TlFe2SnCl8 [P1] was studied in r²SCAN+U+rVV10 shifted to the HSE06 gap, where its n at 589 nm along the indicatrix axis 58° from the crystallographic c axis equals 1.97, its n at 589 nm along the indicatrix axis 42° from the crystallographic c axis equals 2.00 and its index of refraction at 19° to the a-axis for a wavelength of 589 nm equals 2.04.

La2W3O12 [C2/c] was studied in r²SCAN shifted to the HSE06 gap, where its b-axis refractive index at 589 nm equals 1.99, its refractive index at 589 nm nearly parallel to a* equals 2.02 and its n at 589 nm along the indicatrix axis 9° from the crystallographic c axis equals 2.05.

Within r²SCAN shifted to the HSE06 gap, Er2BaS4 [No. 62] is found to have a refractive index along the a axis at 589 nm of 2.41, a b-axis refractive index at 589 nm of 2.47 and a n (E ∥ c, λ = 589 nm) of 2.45.

RuPbTl2F8 [No. 10] was studied in r²SCAN shifted to the HSE06 gap, where its index of refraction at 36° to the a-axis for a wavelength of 589 nm equals 1.78, its b-axis refractive index at 589 nm equals 1.86 and its n at 589 nm along the indicatrix axis 41° from the crystallographic c axis equals 1.91.

CmVO4 [No. 141] was studied in r²SCAN shifted to the HSE06 gap, where its ordinary index n_o at 589 nm (E ⊥ c) equals 2.08 and its n (E ∥ c, λ = 589 nm) equals 2.23.

Al5AgTe8 [No. 111] was studied in r²SCAN+rVV10 shifted to the HSE06 gap, where its ordinary index n_o at 589 nm (E ⊥ c) equals 3.03 and its n (E ∥ c, λ = 589 nm) equals 3.08.

Li2OHAt [No. 62] was studied in r²SCAN shifted to the HSE06 gap+SOC, where its refractive index along the a axis at 589 nm equals 1.83, its b-axis refractive index at 589 nm equals 1.83 and its n (E ∥ c, λ = 589 nm) equals 1.89.

BaAl2O(BO3)2 [R32] was studied in r²SCAN shifted to the HSE06 gap, where its ordinary index n_o at 589 nm (E ⊥ c) equals 1.57 and its n (E ∥ c, λ = 589 nm) equals 1.52.

Within r²SCAN+rVV10 shifted to the HSE06 gap, sulphuric acid (H2SO4) [No. 14] is found to have a n at 589 nm along the indicatrix axis 27° from the crystallographic c axis of 1.54, an index of refraction at 45° to the a-axis for a wavelength of 589 nm of 1.59 and a b-axis refractive index at 589 nm of 1.60.

HfPbF6 [No. 67] was studied in r²SCAN shifted to the HSE06 gap, where its refractive index along the a axis at 589 nm equals 1.69, its b-axis refractive index at 589 nm equals 1.70 and its n (E ∥ c, λ = 589 nm) equals 1.69.

Within r²SCAN+rVV10 shifted to the HSE06 gap, Bi2HgRb4 [No. 166] is found to have an ordinary index n_o at 589 nm (E ⊥ c) of 2.55 and a n (E ∥ c, λ = 589 nm) of 5.47.

NiMn3Sn2P6O24 [No. 1] was studied in r²SCAN+U shifted to the HSE06 gap, where its n(589 nm) at 54° from the b axis equals 0.75, its index of refraction at 13° to the a-axis for a wavelength of 589 nm equals 1.00 and its n(589 nm) at 42° from the b axis equals 1.78.

CuB2O4 [I-42d] was studied in r²SCAN shifted to the HSE06 gap, where its ordinary index n_o at 589 nm (E ⊥ c) equals 1.81 and its n (E ∥ c, λ = 589 nm) equals 1.76. Experiment gives CuB2O4 (I-42d) a refractive index of 1.75 (at 589 nm).

strontium pentafluoroaluminate (SrAlF5) [No. 19] was studied in r²SCAN shifted to the HSE06 gap, where its refractive index along the a axis at 589 nm equals 1.44, its b-axis refractive index at 589 nm equals 1.44 and its n (E ∥ c, λ = 589 nm) equals 1.45.

Within r²SCAN shifted to the HSE06 gap, KAsIF3 [P-1] is found to have an index of refraction at 53° to the a-axis for a wavelength of 589 nm of 1.70, a n at 589 nm along the indicatrix axis 29° from the crystallographic c axis of 1.90 and a n(589 nm) at 14° from the b axis of 1.94.

Within r²SCAN+rVV10 shifted to the HSE06 gap, PaPb2Br8 [No. 12] is found to have a b-axis refractive index at 589 nm of 1.95, a refractive index at 589 nm nearly parallel to a* of 2.03 and a n at 589 nm along the indicatrix axis 3° from the crystallographic c axis of 2.08.

VBr3 [C2/c] was studied in r²SCAN+U+rVV10 shifted to the HSE06 gap, where its index of refraction at 26° to the a-axis for a wavelength of 589 nm equals 2.11, its b-axis refractive index at 589 nm equals 2.17 and its n at 589 nm along the indicatrix axis 27° from the crystallographic c axis equals 2.36.

Within r²SCAN+rVV10 shifted to the HSE06 gap, K2GeSeS2 [No. 12] is found to have a b-axis refractive index at 589 nm of 1.99, a refractive index at 589 nm nearly parallel to a* of 2.10 and a n at 589 nm along the indicatrix axis 8° from the crystallographic c axis of 2.19.

Within r²SCAN shifted to the HSE06 gap+SOC, InAt [No. 63] is found to have a refractive index along the a axis at 589 nm of 4.38, a b-axis refractive index at 589 nm of 4.42 and a n (E ∥ c, λ = 589 nm) of 4.72.

V2Co2MgO8 [No. 12] was studied in r²SCAN+U shifted to the HSE06 gap, where its index of refraction at 7° to the a-axis for a wavelength of 589 nm equals 2.20, its b-axis refractive index at 589 nm equals 2.23 and its n(589 nm) nearly ⊥ ab equals 2.32.

Au2Cs3Br [No. 123] was studied in r²SCAN shifted to the HSE06 gap+SOC, where its ordinary index n_o at 589 nm (E ⊥ c) equals 2.51 and its n (E ∥ c, λ = 589 nm) equals 2.38.

Ce2OS2 [No. 62] was studied in r²SCAN shifted to the HSE06 gap, where its refractive index along the a axis at 589 nm equals 2.27, its b-axis refractive index at 589 nm equals 2.36 and its n (E ∥ c, λ = 589 nm) equals 2.42.

Within r²SCAN+rVV10 shifted to the HSE06 gap, C9H17NO2 [No. 2] is found to have a n(589 nm) at 39° from the b axis of 1.56, a n at 589 nm along the indicatrix axis 50° from the crystallographic c axis of 1.59 and an index of refraction at 28° to the a-axis for a wavelength of 589 nm of 1.63.

Within r²SCAN+U shifted to the HSE06 gap, NiNa2Cl2F2 [No. 12] is found to have an index of refraction at 57° to the a-axis for a wavelength of 589 nm of 1.57, a n at 589 nm along the indicatrix axis 27° from the crystallographic c axis of 1.65 and a b-axis refractive index at 589 nm of 1.67.